According to DFT (r2SCAN), Mg3ZrRh4 (P4/mmm, tetragonal) has a cell volume per atom of 15.4 Å³/atom. At the DFT (r2SCAN) level, LiBa2CuBi2 (P-6m2, hexagonal) shows a cell volume per atom of 31.9 Å³/atom. According to DFT (PBEsol), MgHgBeS3 (Imm2, orthorhombic) (biaxially strained by -1.5% in the (001) plane) has a cell volume per atom of 20.0 Å³/atom. According to hybrid DFT (HSE06), La2AuZn (Pm, monoclinic) has a cell volume per atom of 27.6 Å³/atom.